DFT results

Formula; Space group; Case; Method; Remark; Result
β-Ga2O3; C2/m, monoclinic; v(O)-C(O) associate, on the O site with 3 Ga neighbours at a mean 1.91 Å and the O site with 4 Ga neighbours at a mean 2.01 Å, net spin 1 μB at charge +1 and 0 μB at charge 0, in a metastable form at charge +1; HISS; "one charge is never the lowest (negative U); such values missed their lab check"; emission width at 0 K (electron capture at charge +1) 0.57 eV
monoclinic HfO2; P21/c; Si on Hf's site next to W on Hf's site, net spin 0 μB at charge +2 and 1 μB at charge +1; HISS; such values missed their lab check; emission width at 0 K (electron capture at charge +2) 0.58 eV